First-principles data

Task: estimate the r²SCAN result for AlGa2Ni4Zr (R-3m, rhombohedral).
Answer: reflectivity at 450 nm 43 %, reflectivity at 550 nm 54 %, reflectivity at 633 nm 52 % and reflectivity at 650 nm 52 %

Q: What does r²SCAN give for PtYCa2 (P4mm, tetragonal)?
A: The reflectivity at 450 nm is 46 %, the reflectivity at 550 nm is 63 %, the reflectivity at 633 nm is 69 % and the reflectivity at 650 nm is 69 %.

Task: estimate the r²SCAN result for Nb2Co2Au (P4/mbm).
Answer: reflectivity at 450 nm 57 %, reflectivity at 550 nm 55 %, reflectivity at 633 nm 53 % and reflectivity at 650 nm 53 %

Q: What does r²SCAN give for CaPdGa2Al4 (P4/mmm)?
A: The reflectivity at 450 nm is 55 %, the reflectivity at 550 nm is 46 %, the reflectivity at 633 nm is 48 % and the reflectivity at 650 nm is 48 %.

Task: estimate the r2SCAN+rVV10 result for BiAu2BaSb (P21/m, monoclinic).
Answer: reflectivity at 450 nm 49 %, reflectivity at 550 nm 47 %, reflectivity at 633 nm 51 % and reflectivity at 650 nm 52 %

Task: estimate the r²SCAN result for GaZnSc (P63/mmc, hexagonal).
Answer: reflectivity at 450 nm 41 %, reflectivity at 550 nm 46 %, reflectivity at 633 nm 48 % and reflectivity at 650 nm 50 %

Task: estimate the r²SCAN result for Al2Ni3Si (Cmmm, orthorhombic).
Answer: reflectivity at 450 nm 46 %, reflectivity at 550 nm 47 %, reflectivity at 633 nm 49 % and reflectivity at 650 nm 51 %

Task: estimate the r²SCAN result for Zn6RhMg2 (P42/mnm, tetragonal).
Answer: reflectivity at 450 nm 62 %, reflectivity at 550 nm 66 %, reflectivity at 633 nm 71 % and reflectivity at 650 nm 71 %

Q: What does r²SCAN give for Sr2Pt3CuSb4 (P-4m2)?
A: The reflectivity at 450 nm is 38 %, the reflectivity at 550 nm is 38 %, the reflectivity at 633 nm is 47 % and the reflectivity at 650 nm is 50 %.

Task: estimate the r²SCAN result for In2ZnAg (Amm2, orthorhombic).
Answer: reflectivity at 450 nm 84 %, reflectivity at 550 nm 84 %, reflectivity at 633 nm 84 % and reflectivity at 650 nm 84 %

Q: What does r²SCAN give for pyrochlore ruthenate Ru2Eu2O7?
A: The reflectivity at 450 nm is 26 %, the reflectivity at 550 nm is 23 %, the reflectivity at 633 nm is 25 % and the reflectivity at 650 nm is 25 %.

Q: What does r²SCAN give for MnTaB4 (P6/mmm, hexagonal)?
A: The reflectivity at 450 nm is 48 %, the reflectivity at 550 nm is 51 %, the reflectivity at 633 nm is 50 % and the reflectivity at 650 nm is 51 %.

Q: What does r²SCAN give for SrCaLa2In4 (R-3m)?
A: The reflectivity at 450 nm is 66 %, the reflectivity at 550 nm is 69 %, the reflectivity at 633 nm is 65 % and the reflectivity at 650 nm is 63 %.

Q: What does r²SCAN give for ordered Ta0.625Nb0.375 (P4/mmm, tetragonal)?
A: The reflectivity at 450 nm is 47 %, the reflectivity at 550 nm is 41 %, the reflectivity at 633 nm is 49 % and the reflectivity at 650 nm is 54 %.

Q: What does r²SCAN give for Fe4HfB2 (P42/mnm, tetragonal)?
A: The reflectivity at 450 nm is 51 %, the reflectivity at 550 nm is 55 %, the reflectivity at 633 nm is 58 % and the reflectivity at 650 nm is 59 %.

Task: estimate the r²SCAN result for InLa2Ge2 (P4/mbm, tetragonal).
Answer: reflectivity at 450 nm 50 %, reflectivity at 550 nm 54 %, reflectivity at 633 nm 55 % and reflectivity at 650 nm 55 %

Task: estimate the r²SCAN result for Ga8Ag6Mg (R-3, rhombohedral).
Answer: reflectivity at 450 nm 77 %, reflectivity at 550 nm 76 %, reflectivity at 633 nm 75 % and reflectivity at 650 nm 75 %

Task: estimate the r²SCAN result for NiCuAl (Cmcm).
Answer: reflectivity at 450 nm 33 %, reflectivity at 550 nm 56 %, reflectivity at 633 nm 65 % and reflectivity at 650 nm 66 %

Task: estimate the r²SCAN result for Al2GaRh5 (Pbam, orthorhombic).
Answer: reflectivity at 450 nm 60 %, reflectivity at 550 nm 59 %, reflectivity at 633 nm 58 % and reflectivity at 650 nm 59 %

Q: What does r2SCAN+rVV10 give for La2TeI2 (R-3m)?
A: The reflectivity at 450 nm is 11 %, the reflectivity at 550 nm is 21 %, the reflectivity at 633 nm is 29 % and the reflectivity at 650 nm is 34 %.

Q: What does r²SCAN give for TaNi4Zn3 (P4/mmm)?
A: The reflectivity at 450 nm is 47 %, the reflectivity at 550 nm is 57 %, the reflectivity at 633 nm is 61 % and the reflectivity at 650 nm is 62 %.

Q: What does r²SCAN give for ZnPt4MgSc2 (R-3m, rhombohedral)?
A: The reflectivity at 450 nm is 33 %, the reflectivity at 550 nm is 57 %, the reflectivity at 633 nm is 77 % and the reflectivity at 650 nm is 79 %.

Task: estimate the r²SCAN result for LaAu2 (I41/amd).
Answer: reflectivity at 450 nm 45 %, reflectivity at 550 nm 51 %, reflectivity at 633 nm 52 % and reflectivity at 650 nm 51 %

Q: What does r²SCAN give for Al8GaZn2 (C2/m, monoclinic)?
A: The reflectivity at 450 nm is 90 %, the reflectivity at 550 nm is 88 %, the reflectivity at 633 nm is 85 % and the reflectivity at 650 nm is 83 %.

Q: What does r²SCAN give for Ba2MgRh2 (Immm)?
A: The reflectivity at 450 nm is 48 %, the reflectivity at 550 nm is 45 %, the reflectivity at 633 nm is 51 % and the reflectivity at 650 nm is 52 %.

Q: What does r²SCAN give for AuSrBaGe3 (Fmmm, orthorhombic)?
A: The reflectivity at 450 nm is 40 %, the reflectivity at 550 nm is 45 %, the reflectivity at 633 nm is 45 % and the reflectivity at 650 nm is 44 %.

Q: What does r²SCAN give for Ni12Lu2P7 (P-6, hexagonal)?
A: The reflectivity at 450 nm is 40 %, the reflectivity at 550 nm is 46 %, the reflectivity at 633 nm is 49 % and the reflectivity at 650 nm is 49 %.

Task: estimate the r²SCAN result for AlAgZr2 (I4/mmm, tetragonal).
Answer: reflectivity at 450 nm 46 %, reflectivity at 550 nm 46 %, reflectivity at 633 nm 46 % and reflectivity at 650 nm 46 %

Task: estimate the r²SCAN result for In3ZnMg2 (Cm, monoclinic).
Answer: reflectivity at 450 nm 84 %, reflectivity at 550 nm 86 %, reflectivity at 633 nm 84 % and reflectivity at 650 nm 84 %

Q: What does r2SCAN+U give for AcCu3Li4F12 (Im-3, cubic)?
A: The reflectivity at 450 nm is 6 %, the reflectivity at 550 nm is 6 %, the reflectivity at 633 nm is 6 % and the reflectivity at 650 nm is 6 %.

Q: What does r2SCAN+rVV10 give for C20H20AsF6O4S8 (P-1, triclinic)?
A: The reflectivity at 450 nm is 16 %, the reflectivity at 550 nm is 11 %, the reflectivity at 633 nm is 8 % and the reflectivity at 650 nm is 7 %.

Q: What does r²SCAN give for MgCa14Sr (P4/mmm, tetragonal)?
A: The reflectivity at 450 nm is 69 %, the reflectivity at 550 nm is 79 %, the reflectivity at 633 nm is 80 % and the reflectivity at 650 nm is 80 %.